First-principles data

1. alpha-Al2O3, complex formed by lanthanum at the aluminum position and carbon at the oxygen position, charge -1, spin 1/2, about C1 symmetry, nucleus: Al with 5 O at 1.84 to 2.07 Å and 1 C at 1.91 Å, 1.91 Å from the atom with the most spin: hybrid DFT (HSE06) (remark: the isotropic part lacks core polarization) ²⁷Al isotropic hyperfine coupling constant -39.8 MHz, ²⁷Al anisotropic hyperfine constant b (A∥ = a + 2b) 2.44 MHz
2. 2H-AlN, complex formed by silicon at the aluminum position and carbon at the nitrogen position, charge +1, spin 1/2, about Cs symmetry, nucleus: Al with 3 N at 1.87 to 1.91 Å and 1 C at 1.99 Å, 1.99 Å from the atom with the most spin, mean of 2 alike: hybrid DFT (HSE06) (remark: the isotropic part lacks core polarization) ²⁷Al isotropic hyperfine coupling constant -16.9 MHz, ²⁷Al anisotropic hyperfine constant b (A∥ = a + 2b) 3.53 MHz